Computed values

Calculations on Cs₃CaCu₂F₉ [C2, monoclinic] with r2SCAN+U yield a calculated least direct gap of 3.16 eV.
Calculations on LaCuPuS₄ [P1̄, triclinic] with r2SCAN yield a calculated least direct gap of 0.58 eV and a calculated band gap with spin-orbit coupling of 0.37 eV.